DFT results

## TeZr2 (P4/nmm, tetragonal)
r2SCAN+D4 results
crystal density: 6.90 g/cc
E_hull (compound itself excluded from the hull): 78 meV per atom
N(E_F): 0.43 per eV per atom